Computed values

formula	space group	case	experiment	theory	remark	result
MoTe4V	P-6m2	-	-	PBE	doubtful: it includes the strain energy of another functional's geometry	E_f -0.25 eV atom⁻¹
CaHgOSe	P3m1	-	-	PBE	doubtful: the gap is so narrow that the bands may be inverted	reciprocal of the direction-averaged inverse hole effective mass 0.175 mₑ
AsCd2PTe6	Cm	same cell size and shape as Cd2SbPTe6	-	PBEsol+D3(BJ)	-	density of states within about 0.2 eV of the Fermi energy 0.316 states/eV per atom
HfNTa	P31m	-	-	r2SCAN	-	D_calc 14.63 g/cm³; ⟨d_NN⟩ 2.191 Å; a-axis length 5.422 Å; cell length c 4.995 Å; average nearest-neighbor distance at the 3-coordinate Hf site 2.218 Å
O4PbW	Pnna	-	-	MACE-MPA-0 (machine-learned potential)	-	Voigt–Reuss–Hill shear modulus 29.79 GPa; E_VRH 76.26 GPa; maximum phonon frequency at Γ (simulation cell) 930.3 cm^-1; isotropic Poisson ratio (VRH) 0.280; polycrystalline longitudinal elastic wave velocity v_l 3.404 km s⁻¹; transverse sound velocity v_t of the polycrystalline aggregate 1.881 km s⁻¹
PZT 50/50 (Pb2ZrTiO6)	Imm2	-	-	SevenNet-l3i5+D3(BJ) (machine-learned potential)	-	lowest Γ-point phonon frequency excluding acoustic modes (imaginary reported as negative) -81.66 cm^-1
HfO4Sn	Cmmm	-2.4% strain applied along the [100] axis	-	optB88-vdW	-	average volume per atom 12.4 Å³/atom
face-centered cubic copper	-	-	-	PBE+D3(BJ)	-	density of states within about 0.2 eV of the Fermi energy 0.296 states/eV per atom; avg. Fermi velocity v_F 10.93 10⁵ m/s
MgS2Sn	P4mm	-	-	rev-vdW-DF2	-	E_f -0.80 eV atom⁻¹
As5Ga4In	I-4m2	(110)-plane biaxial strain: -2%	-	PBEsol	-	strain energy E_s 6.724 meV/atom; average in-plane stress (tensile positive) -2.254 GPa
CaO2Zn	R-3m	-	-	PBEsol	-	D_calc 4.998 g/cm³; ⟨d_NN⟩ 2.224 Å; a-axis length 3.224 Å; cell length c 15.22 Å; minimum nearest-neighbour distance for Zn 2.195 Å
Ga3InO6	R-3	-	-	PBE	doubtful: it includes the strain energy of another functional's geometry	E_f -1.70 eV atom⁻¹
GeSnCl4	-	sheet	-	PBE	-	ionization potential 6.85 eV
γ-InSe	R3m	-1.6% uniaxial strain along [11-20]	unstrained InSe (γ, R3m): band gap = 1.25 eV (single crystal, 298 K, PL peak energy, exfoliated multilayer flake about 20 nm thick, photoluminescence)	HSE06+D3(BJ)-ATM	doubtful: the step to a band edge, which was taken from another method's bands, may not hold here	calculated band-gap energy 0.96 eV
CdGa5	P-6m2	-	-	PBEsol	-	D_calc 6.914 g/cm³; ⟨d_NN⟩ 2.924 Å; a-axis length 2.924 Å; cell length c 14.96 Å; average nearest-neighbor distance at the 12-coordinate Cd site 3.036 Å
CHfN2Nb2	P3m1	(0001)-plane biaxial strain: +3%	-	BLYP	-	density of states within about 0.2 eV of the Fermi energy 0.459 states/eV per atom; strain energy E_s 24.75 meV/atom; average in-plane stress (tensile positive) 10.90 GPa